| Crystal | Theory | Remark | Result |
|---|---|---|---|
| cubic Au(110)/hexagonal CaAgP(10-10) Schottky contact | r2SCAN+rVV10 with HSE06 band edges | this method failed a lab check: a barrier's change between two metals on one substrate | Schottky barrier height for electrons 0.322 eV; Schottky barrier height for holes -0.180 eV |
| cubic ZnSe(110)/orthorhombic LaCrO3(100) | r2SCAN+rVV10 with HSE06 band edges | - | valence-band offset (ZnSe minus LaCrO3) 1.44 eV; conduction-band offset (ZnSe minus LaCrO3) -0.628 eV |
| cubic Li3Sb(110) with a cubic ZrIr3(110) overlayer | r2SCAN+rVV10 | - | d_min (film–substrate) 2.48 Å; dipole potential step across the interface 0.656 eV |
| In0.4375Ga0.5625As0.125P0.875/Al0.5625In0.4375P heterojunction grown on In0.375Al0.625As(110) | HSE06 + spin-orbit coupling | - | conduction-band offset (Al0.5625In0.4375P minus In0.4375Ga0.5625As0.125P0.875) 0.388 eV; valence-band offset (In0.4375Ga0.5625As0.125P0.875 minus Al0.5625In0.4375P) 0.335 eV; calculated bandgap of In0.4375Ga0.5625As0.125P0.875 1.27 eV; calculated bandgap of Al0.5625In0.4375P 2.00 eV |
| hexagonal Be(0001) with a cubic Li(111) overlayer | r2SCAN+rVV10 | - | work of interfacial separation 2.03 J m⁻²; d_min (film–substrate) 2.21 Å; ΔΦ (Li relative to Be) -2.50 eV |
| interface between Re3Ti and Al2O3 | r2SCAN | a learned potential made the glass; this method failed a lab check: effective work function on HfO₂ | EWF 3.91 eV |
| tetragonal CuPN2(101) with a cubic Ca(100) overlayer | r2SCAN+rVV10 | - | d_min (film–substrate) 2.24 Å; dipole potential step across the interface -1.85 eV |
| chalcopyrite MgGeP2 | r2SCAN | - | net spin moment 0.00 μB per atom |
| P63/mmc NbSe2(0001) on R3m MoS2(0001) | r2SCAN+rVV10 | - | d_min (film–substrate) 3.40 Å; dipole potential step across the interface 0.414 eV |
| tetragonal CdAs2(100) with a hexagonal Ti2GaN(0001) overlayer | r2SCAN+rVV10 | - | d_min (film–substrate) 2.50 Å; dipole potential step across the interface 1.48 eV |
| P6/mmm NbB2(10-11) on Fm-3m TiC(100) | r2SCAN+rVV10 | - | work of interfacial separation 2.49 J m⁻²; d_min (film–substrate) 1.59 Å; ΔΦ (NbB2 relative to TiC) -0.194 eV |
| orthorhombic SnS(100)/trigonal CaZn2P2(0001) | r2SCAN+rVV10 with HSE06 band edges | - | valence-band offset (SnS minus CaZn2P2) -0.598 eV; conduction-band offset (SnS minus CaZn2P2) -0.866 eV |
| cubic CsF(100)/cubic BaZrO3(100) | r2SCAN+rVV10 with HSE06 band edges | - | valence-band offset (CsF minus BaZrO3) -2.15 eV; conduction-band offset (CsF minus BaZrO3) 0.514 eV |
| Ti5Si3/Si(111) metal-semiconductor junction | r2SCAN with HSE06 band edges | - | Schottky barrier height for electrons 0.321 eV; Schottky barrier height for holes 0.798 eV |
| cubic K3OI(100)/cubic GaAs(110) | r2SCAN+rVV10 with HSE06 band edges | - | valence-band offset (K3OI minus GaAs) -0.0345 eV; conduction-band offset (K3OI minus GaAs) 1.01 eV |
| rhombohedral LaCuO2(01-12) with a cubic Pd(100) overlayer | r2SCAN+rVV10 | this method failed a lab check: work of separation | work of interfacial separation 1.52 J m⁻² |